Li8SiO6 (21-30) surface in P63cm, outermost layer LiO (out of Li2O), subsurface LiO (out of Li2O), Li (out of Li2O), Li3O3, Li (out of Li2O) and Li; DFT-r2SCAN; E_surf 1.04 J/m^2
Ba3BiRuIrO9 (010) surface in Cc, outermost layer a half-occupied layer of Ba2Bi2O2, subsurface 4 O; DFT-r2SCAN; E_surf 0.66 J/m^2